Within PET-MAD, by classical dynamics, Na$_3$LaH$_2$O$_2$ in R$\bar{3}$m (element: Na, temperature: 600, vacancies: 2) is found to have a Na diffusion activation energy E$_a$ (2% of Na sites vacant, MD with a universal MLIP) of 0.40 eV. Within PET-MAD, by classical dynamics, Na$_4$SnO$_3$ in Cc (element: Na, temperature: 600, vacancies: 2) is found to have a Na diffusion activation energy E$_a$ (2% of Na sites vacant, MD with a universal MLIP) of 0.14 eV.